Calculated properties

We ran PBEsol on monoclinic MgAs3P (Pc) and found that its shear modulus (Hill average) is 28.17 GPa, its Young's modulus (Hill average) is 71.30 GPa, its highest zone-centre vibration of the computed cell is 372.9 cm⁻¹, its energy of mixing from MgP4 and MgAs4 in the P21/c structure is 19.80 meV/atom, its Poisson's ratio (Hill average) is 0.266 and its longitudinal speed of sound in a polycrystal is 4.577 km/s. We ran PET-OMAD-S (machine-learned potential) on TiSi3O8 (C2/m) and found that its shear modulus (Hill average) is 172.9 GPa, its Young's modulus (Hill average) is 426.8 GPa, its Poisson's ratio (Hill average) is 0.234, its longitudinal speed of sound in a polycrystal is 10.81 km/s, its transverse speed of sound in a polycrystal is 6.372 km/s and its elastic Debye temperature is 1032 K. We ran PET-MAD-S 1.6 (machine-learned potential) on rhombohedral MgHg3Ir2Cu6 (R3m) and found that its shear modulus (Hill average) is 46.10 GPa, its Young's modulus (Hill average) is 123.8 GPa, its highest zone-centre vibration of the computed cell is 312.0 cm⁻¹, its energy of mixing from Mg2IrCu3 and Hg2IrCu3 in the R-3m structure is -22.30 meV/atom, its Poisson's ratio (Hill average) is 0.343 and its longitudinal speed of sound in a polycrystal is 3.861 km/s. When orthorhombic Ag4Cd2InGa (Cmmm) is calculated with PET-OMat-S (machine-learned potential), the shear modulus (Hill average) is 10.66 GPa, the Young's modulus (Hill average) is 30.27 GPa, the Poisson's ratio (Hill average) is 0.419, the longitudinal speed of sound in a polycrystal is 2.929 km/s, the transverse speed of sound in a polycrystal is 1.092 km/s and the elastic Debye temperature is 137.1 K. When AlInN2 (P-4m2) is calculated with PET-OMAD-S (machine-learned potential), the shear modulus (Hill average) is 69.18 GPa, the Young's modulus (Hill average) is 181.8 GPa, the highest zone-centre vibration of the computed cell is 642.5 cm⁻¹, the Poisson's ratio (Hill average) is 0.314, the longitudinal speed of sound in a polycrystal is 6.803 km/s and the transverse speed of sound in a polycrystal is 3.544 km/s. We ran PET-OMat-S (machine-learned potential) on ZrNbTi2N4 (Pmm2) and found that its shear modulus (Hill average) is 124.3 GPa, its Young's modulus (Hill average) is 320.9 GPa, its Poisson's ratio (Hill average) is 0.291, its longitudinal speed of sound in a polycrystal is 7.998 km/s, its transverse speed of sound in a polycrystal is 4.340 km/s and its elastic Debye temperature is 657.0 K. We ran PET-MAD-S 1.6 (machine-learned potential) on orthorhombic CaMg2Se3 (Immm) and found that its shear modulus (Hill average) is 38.50 GPa, its Young's modulus (Hill average) is 95.09 GPa, its highest zone-centre vibration of the computed cell is 247.4 cm⁻¹, its Poisson's ratio (Hill average) is 0.235, its longitudinal speed of sound in a polycrystal is 5.262 km/s and its transverse speed of sound in a polycrystal is 3.098 km/s. When rhombohedral Na2Li2CaP2 (R-3m) is calculated with SG4, the shear modulus (Hill average) is 28.87 GPa, the Young's modulus (Hill average) is 69.11 GPa, the elastic constant C11 is 89.55 GPa, the elastic constant C12 is 19.02 GPa and the elastic constant C13 is 21.51 GPa. We ran SevenNet-0 (machine-learned potential) on ZnRhIn2 (P4/mmm) and found that its shear modulus (Hill average) is 6.57 GPa, its Young's modulus (Hill average) is 19.29 GPa, its elastic constant C11 is 118.1 GPa, its elastic constant C12 is 79.64 GPa, its elastic constant C13 is 101.1 GPa and its elastic constant C33 is 120.8 GPa. When tetragonal LiAg2SbS4 (I-4) is calculated with SOGGA11, the shear modulus (Hill average) is 14.17 GPa, the Young's modulus (Hill average) is 36.19 GPa, the elastic constant C11 is 41.25 GPa, the elastic constant C12 is 21.10 GPa and the elastic constant C13 is 19.66 GPa. We ran PET-OMat-S (machine-learned potential) on orthorhombic Ti2IrGe5 (C222) and found that its shear modulus (Hill average) is 37.72 GPa, its Young's modulus (Hill average) is 102.3 GPa, its Poisson's ratio (Hill average) is 0.356, its longitudinal speed of sound in a polycrystal is 4.457 km/s, its transverse speed of sound in a polycrystal is 2.106 km/s and its elastic Debye temperature is 280.6 K. We ran PET-OMAD-S (machine-learned potential) on In2SbSe (P4/mmm) and found that its shear modulus (Hill average) is 25.06 GPa, its Young's modulus (Hill average) is 65.26 GPa, its elastic constant C11 is 84.10 GPa, its elastic constant C12 is 56.06 GPa, its elastic constant C13 is 23.27 GPa and its elastic constant C33 is 120.8 GPa. When cubic CaGeF6 (Fm-3m) is calculated with PBEsol, the shear modulus (Hill average) is 26.36 GPa, the Young's modulus (Hill average) is 69.61 GPa, the elastic constant C11 is 167.3 GPa, the elastic constant C12 is 13.20 GPa and the elastic constant C44 is 10.28 GPa. We ran PET-OMat-S (machine-learned potential) on orthorhombic InGa2AlSb4 (Amm2) and found that its shear modulus (Hill average) is 24.21 GPa, its Young's modulus (Hill average) is 61.16 GPa, its highest zone-centre vibration of the computed cell is 296.8 cm⁻¹, its energy of mixing from In3AlSb4 and Ga3AlSb4 in the Amm2 structure is 10.65 meV/atom, its Poisson's ratio (Hill average) is 0.263 and its Vickers hardness (empirical estimate) is 3.656 GPa. When Al3As2Sb (Imm2) is calculated with PET-OMat-S (machine-learned potential), the shear modulus (Hill average) is 35.60 GPa, the Young's modulus (Hill average) is 89.24 GPa, the Poisson's ratio (Hill average) is 0.253, the Vickers hardness (empirical estimate) is 5.376 GPa, the longitudinal speed of sound in a polycrystal is 5.318 km/s and the transverse speed of sound in a polycrystal is 3.057 km/s. We ran MACE-MPA-0 (machine-learned potential) on monoclinic LiAg2La3O6 (C2/m) and found that its shear modulus (Hill average) is 25.75 GPa, its Young's modulus (Hill average) is 70.08 GPa, its Poisson's ratio (Hill average) is 0.361, its longitudinal speed of sound in a polycrystal is 4.757 km/s, its transverse speed of sound in a polycrystal is 2.221 km/s and its elastic Debye temperature is 276.6 K. We ran PBEsol on monoclinic Rb2H2S (C2/c) and found that its shear modulus (Hill average) is 7.80 GPa, its Young's modulus (Hill average) is 20.46 GPa, its Poisson's ratio (Hill average) is 0.311, its longitudinal speed of sound in a polycrystal is 3.074 km/s and its transverse speed of sound in a polycrystal is 1.610 km/s. When orthorhombic Al2Ga3BP6 (Pmm2) is calculated with PET-MAD-S 1.6 (machine-learned potential), the shear modulus (Hill average) is 58.67 GPa, the Young's modulus (Hill average) is 144.5 GPa, the Poisson's ratio (Hill average) is 0.231, the Vickers hardness (empirical estimate) is 8.859 GPa, the longitudinal speed of sound in a polycrystal is 7.026 km/s and the transverse speed of sound in a polycrystal is 4.155 km/s. When tetragonal Hf2MoRu (P4/mmm) is calculated with PET-OMAD-S (machine-learned potential), the shear modulus (Hill average) is 52.29 GPa, the Young's modulus (Hill average) is 141.9 GPa, the elastic constant C11 is 227.0 GPa, the elastic constant C12 is 145.3 GPa, the elastic constant C13 is 120.4 GPa and the elastic constant C33 is 257.8 GPa. We ran MACE-MPA-0+D3(BJ) (machine-learned potential) on orthorhombic AgHg2InSe2S2 (Fmm2) and found that its shear modulus (Hill average) is 9.47 GPa, its Young's modulus (Hill average) is 26.71 GPa, its highest zone-centre vibration of the computed cell is 279.6 cm⁻¹, its energy of mixing from AgHg2InS4 and AgHg2InSe4 in the I-42m structure is 4.233 meV/atom, its Poisson's ratio (Hill average) is 0.411 and its longitudinal speed of sound in a polycrystal is 3.100 km/s. We ran PET-MAD-S 1.6 (machine-learned potential) on hexagonal HfNbCS (P-6m2) and found that its shear modulus (Hill average) is 107.9 GPa, its Young's modulus (Hill average) is 267.5 GPa, its elastic constant C11 is 297.3 GPa, its elastic constant C12 is 92.91 GPa, its elastic constant C13 is 115.5 GPa and its elastic constant C33 is 297.9 GPa. When Cs2AsOF5 (I4mm) is calculated with PBEsol, the shear modulus (Hill average) is 6.28 GPa, the Young's modulus (Hill average) is 16.76 GPa, the elastic constant C11 is 25.21 GPa, the elastic constant C12 is 12.59 GPa and the elastic constant C13 is 12.79 GPa. We ran MACE-MPA-0 (machine-learned potential) on Ta4InC2P (P-6m2) and found that its shear modulus (Hill average) is 109.3 GPa, its Young's modulus (Hill average) is 280.8 GPa, its elastic constant C11 is 381.1 GPa, its elastic constant C12 is 129.3 GPa, its elastic constant C13 is 156.0 GPa and its elastic constant C33 is 317.3 GPa. We ran MACE-MPA-0 (machine-learned potential) on monoclinic RbLiCd3O4 (Cm) and found that its shear modulus (Hill average) is 24.42 GPa, its Young's modulus (Hill average) is 64.44 GPa, its Poisson's ratio (Hill average) is 0.319, its longitudinal speed of sound in a polycrystal is 4.073 km/s, its transverse speed of sound in a polycrystal is 2.099 km/s and its elastic Debye temperature is 275.2 K.